Simulation summary

amorphous In-Ga-Zn oxide (In:Ga:Zn = 5:1:3), O atom (bonded to 3 In and 1 Zn; 3.73 Å from the defect) at an O vacancy (charge +2; the missing O was bonded to 4 In; nearest metals In at 2.1 Å, In at 2.4 Å, In at 2.5 Å, In at 2.6 Å and Zn at 3.7 Å) | HSE06 on r2SCAN geometries (remark: such values missed their lab check; a learned potential made the glass) | C_Q(¹⁷O) 3.23 MHz
α-cristobalite SiO$_2$ (101) with silanol number α$_{OH}$ = 4.9 nm⁻² (single silanols), Hf atom (in C9H21HfO3; bonded to 3 O, and to 2 O of the surface) of the adsorbed product of the step O-H* + Hf(OiPr)4 → O-Hf(OiPr)3* + iPrOH, coverage 0.61 × 10¹⁴ cm⁻² | r2SCAN on r2SCAN+rVV10 geometries (remark: the product may have lower forms) | ground-state q$_{Bader}$(Hf) 2.58 e | net Bader charge of the core-ionized hafnium atom, core-hole charge included 2.73 e | Bader electron gain ΔN of the adsorbate in response to core ionization (overestimates the transferred charge) 0.26
TaN (space group P$\bar{6}$2m) | r2SCAN+rVV10//rev-vdW-DF2 (remark: not checked against measurements) | Gibbs free energy of formation at 200 °C from solid Ta and N$_2$ gas at 1 bar (harmonic approximation) -1.171 eV per atom | Gibbs free energy of formation at 300 °C from solid Ta and N$_2$ gas at 1 bar (harmonic approximation) -1.119 eV per atom | Gibbs free energy of formation at 400 °C from solid Ta and N$_2$ gas at 1 bar (harmonic approximation) -1.068 eV per atom
amorphous In-Ga oxide (In:Ga = 3:1), O atom (bonded to 2 In and 2 Ga at 1.99 to 2.22 Å), defect-free, quenched sample 1 | LAK on r2SCAN geometries (remark: such values missed their lab check; a learned potential made the glass) | C_Q(¹⁷O) 2.04 MHz